First-principles data

| compound | symmetry | system | method | energy of a vacancy of the least electronegative element with the RPA's correction [eV] |
|---|---|---|---|---|
| Mo3C2 | R-3c | neutral Mo vacancy | r²SCAN with the RPA's correction | 2.34 |